## PtCuAl in P3m1
EAM (force field) results
remark: doubtful: it relaxed to a cell whose proportions differ from the given one's by over 8%
elastic stiffness c44: 39.13 GPa
Poisson's ratio (Voigt–Reuss–Hill average): 0.359
longitudinal wave velocity of the polycrystalline aggregate: 4.297 km/s
polycrystalline transverse sound velocity: 2.016 km/s
θ$_{D}$ from the mean sound velocity: 280.4 K